Simulation summary

crystal & symmetry & system & theory & calculated band gap [eV] \\
\hline
Pt$_{5}$Pd$_{2}$Zn & I4/mmm & +2.4% (100) biaxial strain & DFT-PBEsol & 0.0 \\